Crystal, Symmetry, System, Functional, Remark, Energy in BEEF-vdW above the mixture of its competing phases [meV per atom]
AgFe(CO₃)₂, "R3̄, No. 148", compare: mixture, BEEF-vdW against the same mixture, -, 49
CsIF, "I4/mmm, No. 139", compare: mixture, BEEF-vdW against the same mixture, relaxed again to a volume 15% larger than its try's, -3
Cs₄Sn₂S₅, "Cm, No. 8", compare: mixture, BEEF-vdW against the same mixture, -, 9
LiOsO₄, "C2/m, No. 12", compare: mixture, BEEF-vdW against the same mixture, relaxed again to a volume 10% larger than its try's, 81
LiLaSiO₄, "I4̄, No. 82", compare: mixture, BEEF-vdW against the same mixture, -, 46
NaRh₂AsO₆, "C2/m, No. 12", compare: mixture, BEEF-vdW against the same mixture, -, -28
Li₂Ca₅B₂N₆, "P2/m, No. 10", compare: mixture, BEEF-vdW against the same mixture, -, 46
NaAl(CO3)2, R-3, compare: mixture, BEEF-vdW against the same mixture, -, -14
Ba₃Tb₂O₅I₂, "P4₂/mnm, No. 136", compare: mixture, BEEF-vdW against the same mixture, relaxed again to a c axis 7% longer than its try's, 33